tetragonal Hf2PdZn in P4/mmm, #123 by r2SCAN meta-GGA -> interband part of Im ε(ω) at a photon energy of 3 eV 11, interband part of Im ε(ω) at a photon energy of 5 eV 9.3
rhombohedral La8GeTe4S3 in R-3m, #166 by r2SCAN+rVV10 -> interband part of Im ε(ω) at a photon energy of 0.5 eV 49, interband part of Im ε(ω) at a photon energy of 0.75 eV 19, interband part of Im ε(ω) at a photon energy of 1 eV 19, interband part of Im ε(ω) at a photon energy of 1.25 eV 8.1, interband part of Im ε(ω) at a photon energy of 1.5 eV 5.2, interband part of Im ε(ω) at a photon energy of 2 eV 3.8
Pd4Si in Cmmm by r2SCAN meta-GGA -> interband part of Im ε(ω) at a photon energy of 3 eV 12, interband part of Im ε(ω) at a photon energy of 5 eV 5.7
tetragonal MgCoRh2C in P4/mmm, #123 by r2SCAN meta-GGA -> interband part of Im ε(ω) at a photon energy of 3 eV 12, interband part of Im ε(ω) at a photon energy of 5 eV 6.5
La4SbPTe2 in P2/m by r2SCAN+rVV10 -> interband part of Im ε(ω) at a photon energy of 3 eV 7.7, interband part of Im ε(ω) at a photon energy of 5 eV 8.3
orthorhombic SrYNi2In4 in Amm2, #38 by r2SCAN meta-GGA -> interband part of Im ε(ω) at a photon energy of 3 eV 15, interband part of Im ε(ω) at a photon energy of 5 eV 6.8
hexagonal LaCuIn in P-62m, #189 by r2SCAN meta-GGA -> interband part of Im ε(ω) at a photon energy of 3 eV 11, interband part of Im ε(ω) at a photon energy of 5 eV 6.7
hexagonal CrB2 in P6_3/mmc, #194 by r2SCAN meta-GGA -> interband part of Im ε(ω) at a photon energy of 3 eV 21, interband part of Im ε(ω) at a photon energy of 5 eV 9.6
orthorhombic SmPtGe2 in Immm, #71 by r2SCAN meta-GGA -> interband part of Im ε(ω) at a photon energy of 0.5 eV 34, interband part of Im ε(ω) at a photon energy of 0.75 eV 32, interband part of Im ε(ω) at a photon energy of 1 eV 19, interband part of Im ε(ω) at a photon energy of 1.25 eV 17, interband part of Im ε(ω) at a photon energy of 1.5 eV 19, interband part of Im ε(ω) at a photon energy of 2 eV 18
monoclinic AgAu2Sn8 in C2/m, #12 by r2SCAN meta-GGA -> interband part of Im ε(ω) at a photon energy of 0.5 eV 169, interband part of Im ε(ω) at a photon energy of 0.75 eV 102, interband part of Im ε(ω) at a photon energy of 1 eV 76, interband part of Im ε(ω) at a photon energy of 1.25 eV 54, interband part of Im ε(ω) at a photon energy of 1.5 eV 41, interband part of Im ε(ω) at a photon energy of 2 eV 27
cubic Ti2MnCo in Fm-3m, #225 by r2SCAN meta-GGA -> interband part of Im ε(ω) at a photon energy of 0.5 eV 60, interband part of Im ε(ω) at a photon energy of 0.75 eV 50, interband part of Im ε(ω) at a photon energy of 1 eV 35, interband part of Im ε(ω) at a photon energy of 1.25 eV 26, interband part of Im ε(ω) at a photon energy of 1.5 eV 25, interband part of Im ε(ω) at a photon energy of 2 eV 30
monoclinic SrNi3Cu9 in C2/m, #12 by r2SCAN meta-GGA -> interband part of Im ε(ω) at a photon energy of 0.5 eV 82, interband part of Im ε(ω) at a photon energy of 0.75 eV 57, interband part of Im ε(ω) at a photon energy of 1 eV 40, interband part of Im ε(ω) at a photon energy of 1.25 eV 26, interband part of Im ε(ω) at a photon energy of 1.5 eV 22, interband part of Im ε(ω) at a photon energy of 2 eV 17